We ran r²SCAN+rVV10 on polar o-Hf0.5Zr0.5O2 with 6.25% of the cations replaced by La and 1.56% of the O sites left vacant as compensation (epitaxially strained to the (001) plane of the polar phase at 0% biaxial strain, in its own lowest-energy orientation, single Hf15Zr15La2O63 SQS) and found that its effective coordination number of oxygen is 3.3 and its d_mean(O), bond length is 2.141 angstrom.
When dysprosium-doped tetragonal Hf0.5Zr0.5O2 (space group P42/nmc) with Dy on 12.5% of its cation sites and compensating vacancies on 3.12% of its O sites (zero stress, one Hf14Zr14Dy4O62 special quasirandom structure (SQS)) is calculated with r²SCAN+rVV10 (remark: the tetragonal cell is distorted, and is tetragonal only on average; nearer to cubic than to tetragonal), the effective coordination number of oxygen is 3.5 and the d_mean(O), bond length is 2.167 angstrom.
When vacancy-compensated B-doped Hf0.5Zr0.5O2 in the antipolar Pbca structure, 6.25% B on cation sites, 1.56% V_O on O sites (zero stress, one Hf15Zr15B2O63 special quasirandom structure (SQS)) is calculated with r²SCAN+rVV10, the effective coordination number of oxygen is 3.1 and the d_mean(O), bond length is 2.058 angstrom.
We ran r²SCAN+rVV10 on polar o-Hf0.5Zr0.5O2 with 3.12% of the cations replaced by Be and 1.56% of the O sites left vacant as compensation ((111) thin film under 0% biaxial strain, one quasirandom Zr16Hf15BeO63 supercell) and found that its effective coordination number of oxygen is 3.2 and its d_mean(O), bond length is 2.106 angstrom.
When non-polar orthorhombic (Pbcn) HfO2 with Y on 3.12% of the cation sites and Ta on 3.12% of the cation sites (stress-free, one quasi-random Hf30YTaO64 cell) is calculated with r²SCAN+rVV10, the effective coordination number of oxygen is 2.9 and the d_mean(O), bond length is 2.079 angstrom.
When vacancy-compensated Y-doped Hf0.5Zr0.5O2 (monoclinic, P21/c) with 6.25% Y on cation sites and 1.56% vacancies on O sites (epitaxially strained to the (001) plane of the polar phase at +3% biaxial strain, in its own lowest-energy orientation, single Hf15Zr15Y2O63 SQS) is calculated with r²SCAN+rVV10, the effective coordination number of oxygen is 3.4 and the d_mean(O), bond length is 2.143 angstrom.
We ran r²SCAN+rVV10 on Ge-doped m-Hf0.5Zr0.5O2 (P21/c), 6.25 cat% Ge (zero stress, one Hf15Zr15Ge2O64 special quasirandom structure (SQS)) and found that its effective coordination number of oxygen is 3.3 and its d_mean(O), bond length is 2.111 angstrom.
When lanthanum-doped tetragonal Hf0.5Zr0.5O2 (space group P42/nmc) with La on 12.5% of its cation sites and compensating vacancies on 3.12% of its O sites (epitaxially strained to the (111) plane of the polar phase at -2% biaxial strain, in its own lowest-energy orientation, single Hf14Zr14La4O62 SQS) is calculated with r²SCAN+rVV10 (remark: the tetragonal cell is distorted, and is tetragonal only on average), the effective coordination number of oxygen is 3.3 and the d_mean(O), bond length is 2.154 angstrom.